AlN, vacancy–Ga complex (V_N–Ga_Al), charge -2, spin 1/2, about Cs symmetry, nucleus: Al with 3 N at 1.94 to 1.96 Å, 2.71 Å from the atom with the most spin, mean of 2 alike / PBEsol on HSE06 geometries (remark: the isotropic part lacks core polarization) / a_iso(²⁷Al): 331 MHz / b(²⁷Al) = (A_∥ − A_iso)/2: 17.3 MHz